First-principles data

r2SCAN meta-GGA run on TiReSi (P-62m, #189), (10-10) surface, d_slab = 19.5 Å finished: DOS within ~0.2 eV of EF = 0.427 states/eV per atom
GGA-PBE run on FeCo2Se4 (C2/m, #12), (001) surface, d_slab = 16.1 Å finished: DOS within ~0.2 eV of EF = 0.780 states/eV per atom, spin polarisation in the vicinity of the Fermi level = -17.52 %, maximum spin magnetic moment on a single atom = 2.352 Bohr magnetons
DFT-LDA run on Nb2AsP (Imm2, #44), (010) surface, d_slab = 5.1 Å finished: DOS within ~0.2 eV of EF = 0.919 states/eV per atom
PBE+D3(BJ) run on 1T-TiTe2 (P-3m1), sheet, 2 layers finished: DOS within ~0.2 eV of EF = 0.471 states/eV per atom
AM05 run on PbSi2Ge3 (Imm2, #44), (010) surface, d_slab = 18.4 Å finished: DOS within ~0.2 eV of EF = 0.316 states/eV per atom
GGA-PBEsol run on Ta2NbC3 (Immm, #71), (010) surface, d_slab = 8.9 Å (remark: doubtful) finished: DOS within ~0.2 eV of EF = 0.295 states/eV per atom
DFT-LDA run on Zr4PtZn (C2/m, #12), (100) surface, d_slab = 10.7 Å finished: DOS within ~0.2 eV of EF = 1.146 states/eV per atom
DFT-LDA run on Nb2C (P-3m1, #164), (11-20) surface, d_slab = 7.8 Å finished: DOS within ~0.2 eV of EF = 0.638 states/eV per atom
GGA-PBEsol run on ThOs2Si2 (I4/mmm, #139), (100) surface, d_slab = 6.3 Å finished: DOS within ~0.2 eV of EF = 0.910 states/eV per atom
GGA-PBE run on CoNiSi2 (P21, #4) finished: DOS within ~0.2 eV of EF = 0.402 states/eV per atom
WC run on CuO (P42/mmc, #131), (101) surface, d_slab = 10.3 Å finished: DOS within ~0.2 eV of EF = 0.615 states/eV per atom
optB86b-vdW run on CoCu (P-6m2, #187) finished: DOS within ~0.2 eV of EF = 1.050 states/eV per atom, mean Fermi speed = 3.024 10⁵ m/s, spin polarisation in the vicinity of the Fermi level = -66.94 %, maximum spin magnetic moment on a single atom = 1.519 Bohr magnetons
GGA-PBE run on CuZnS2 (P3m1, #156), (11-20) surface, d_slab = 7.3 Å finished: DOS within ~0.2 eV of EF = 0.563 states/eV per atom
GGA-PBE run on FeTi2S4 (C2/m) finished: DOS within ~0.2 eV of EF = 0.549 states/eV per atom
RPBE run on ZrTa2Si6 (C222, #21), (001) surface, d_slab = 20.1 Å finished: DOS within ~0.2 eV of EF = 0.383 states/eV per atom
GGA-PBEsol run on CoNi2Cu (Pmm2, #25), (110) surface, d_slab = 6.0 Å finished: DOS within ~0.2 eV of EF = 1.274 states/eV per atom, spin polarisation in the vicinity of the Fermi level = -71.90 %, maximum spin magnetic moment on a single atom = 1.776 Bohr magnetons